First-principles data

crystal	system	functional	remark	electric quadrupole coupling constant C_Q of the ²H nucleus [MHz]	ηQ
InGaZnO4 (amorphous)	H atom (neighbours Ga at 1.79 Å (which has 4 O), Zn at 1.88 Å (3 O); nearest O at 2.63 and 2.64 Å) at an O vacancy holding one H (charge +1; as H on metal; the missing O was bonded to 1 In, 2 Ga and 1 Zn; nearest metals Ga at 1.9 Å, Zn at 2.1 Å, In at 2.3 Å, Ga at 2.5 Å and Ga at 2.9 Å)	HSE06 on r2SCAN geometries	such values missed their lab check, which had only other elements; a learned potential made the glass	0.040	0.41